Simulation summary

When zinc-blende-type AlN alloyed with Li and P at cation fractions of 12.5% and 12.5%, respectively (stress-free, Al36Li6P6N48 SQS supercell, one configuration) is calculated with r²SCAN (remark: not checked against measurements), the ΔE relative to wurtzite is -91.5 meV per formula unit. We ran r2SCAN+rVV10 on initially bare Rh(100), after adsorbing 13.9 F per nm² (1.15 nm² cell) (remark: its electronic state is in doubt) and found that its mean Bader charge per added fluorine atom bonded to 2 Rh is -0.55 e and its d_F-Rh (avg.), added F bound to 2 Rh is 2.030 Å. When Mn at the Nb position in trigonal lithium niobate is calculated with r2SCAN with HSE06 band edges (remark: less sure for a partly filled d or f shell; the host's gap is unsure; this method missed its lab check), the double acceptor level (−/2−) above E_v is 3.34 eV, the double acceptor level (−/2−) below E_c is 1.69 eV, the triple acceptor level (2−/3−) above E_v is 3.61 eV and the triple acceptor level (2−/3−) below E_c is 1.42 eV. When interstitial B in Ta2C in P-3m1 (another low site, B takes a site of C and pushes that atom out, B next to 6 Ta and 1 C, host C displaced off the lattice sites, 0.11 Å from the nearest ideal C site) is calculated with r²SCAN, the d_min(B-Ta) is 2.18 Å and the d_min(B-C) is 2.56 Å. When an O atom (bonded to 4 In at 2.08 to 2.22 Å) in amorphous oxide of In and Zn in the atomic ratio 2:1 (undefected host, quenched structure no. 6) is calculated with HSE06 on r2SCAN geometries (remark: such values missed their lab check; a learned potential made the glass), the oxygen-17 quadrupolar coupling C_Q is 1.78 MHz. We ran DD-r2SCAN on Li on Zn's site next to S on O's site in wurtzite ZnO in P63mc (in its lowest form at each charge) (remark: its two charges lie on unlike sites or axes; not checked against measurements) and found that its transition level (+/−) above E_v is 1.29 eV, its pressure coefficient of ε(+1/-1) − E_V is -10 meV/GPa and its pressure coefficient of E_C − ε(+1/-1) is 25 meV/GPa. We ran optB88-vdW//rev-vdW-DF2 on O3(ads) → O2(ads) + O(ads) on Ru(0001) at a PF3 precoverage of 2.9 nm⁻² (periodic surface cell of 1.02 square nanometres) (remark: the same calculation in rev-vdW-DF2 missed its lab check on clean surfaces' barriers; an adsorbed state may be short-lived; only a state on top of the layer, and a chemisorbed one may have been missed; it may split as it lands; no saddle was found on the path) and found that its barrier along the proposed path, relative to the adsorbed reactant is 0.07 eV. We ran r2SCAN molecular dynamics on the recoil ejection of Si from the surface of amorphous SiO2 with Si-CH3 at a density of 4.1 nm⁻² (Si sitting 5.60 Å below the top atom, 4-fold coordinated to substrate O, kicked straight out along the normal, lateral cell area 1.45 nm², 0 K) (remark: not checked against measurements; a learned potential made the glass) and found that its estimated outward kinetic energy of the ejected Si atom after a recoil of 28.22 eV is 0.91 eV and its estimated outward kinetic energy of the ejected Si atom after a recoil of 30.07 eV is 3.39 eV.